Calculated properties

With r²SCAN+rVV10, we obtain for Na3TlI4 (I4/mmm) a volumetric mass density of 4.54 g/cm3, an energy relative to the most stable decomposition products of 32 meV/atom and a cohesive energy per atom of 2.70 eV per atom.